ZrTi2Ni2 (space group P4/mbm) | DFT-r2SCAN | mean Bader basin volume (Zr): 17.7 Å³ | mean Bader basin volume (Ti): 11.2 Å³ | mean Bader basin volume (Ni): 18.3 Å³
CsAc2PtO5 (space group P4/mbm) | DFT-r2SCAN | mean Bader basin volume (Cs): 29.2 Å³ | mean Bader basin volume (Pt): 19.5 Å³ | mean Bader basin volume (Ac): 20.9 Å³ | mean Bader basin volume (O): 13.7 Å³
Ca4NiPt (space group C2/c) | DFT-r2SCAN | mean Bader basin volume (Ca): 18.0 Å³ | mean Bader basin volume (Ni): 37.9 Å³ | mean Bader basin volume (Pt): 52.1 Å³
CaFe2Si2 (space group I4/mmm) | DFT-r2SCAN | mean Bader basin volume (Ca): 12.5 Å³ | mean Bader basin volume (Fe): 14.0 Å³ | mean Bader basin volume (Si): 19.3 Å³
Ti2In (space group Cmcm) | DFT-r2SCAN | mean Bader basin volume (Ti): 15.1 Å³ | mean Bader basin volume (In): 25.8 Å³
LiMnInCl4 (space group P21/m) | r2SCAN+U+rVV10 | mean Bader basin volume (Li): 3.5 Å³ | mean Bader basin volume (Mn): 12.2 Å³ | mean Bader basin volume (In): 31.2 Å³ | mean Bader basin volume (Cl): 30.0 Å³
KSnPS4 (space group P21/c) | DFT-r2SCAN | mean Bader basin volume (K): 22.8 Å³ | mean Bader basin volume (Sn): 25.0 Å³ | mean Bader basin volume (P): 9.9 Å³ | mean Bader basin volume (S): 32.2 Å³
Pd15In4Bi (space group P4/mmm) | DFT-r2SCAN | mean Bader basin volume (Pd): 16.5 Å³ | mean Bader basin volume (In): 14.6 Å³ | mean Bader basin volume (Bi): 18.3 Å³
SrPtAuIn2 (space group P4/nmm) | DFT-r2SCAN | mean Bader basin volume (Sr): 20.1 Å³ | mean Bader basin volume (Pt): 30.8 Å³ | mean Bader basin volume (Au): 27.8 Å³ | mean Bader basin volume (In): 21.4 Å³
Mg6RhAg (space group I4/mmm) | DFT-r2SCAN | mean Bader basin volume (Mg): 12.9 Å³ | mean Bader basin volume (Rh): 44.9 Å³ | mean Bader basin volume (Ag): 31.1 Å³
C7H10N6O8S (space group P-1) | r2SCAN+rVV10 | mean Bader basin volume (C): 8.4 Å³ | mean Bader basin volume (H): 2.8 Å³ | mean Bader basin volume (O): 15.7 Å³ | mean Bader basin volume (N): 9.8 Å³ | mean Bader basin volume (S): 30.2 Å³
Na3ReO5 (space group P3121) | DFT-r2SCAN | mean Bader basin volume (Na): 8.4 Å³ | mean Bader basin volume (Re): 10.3 Å³ | mean Bader basin volume (O): 16.5 Å³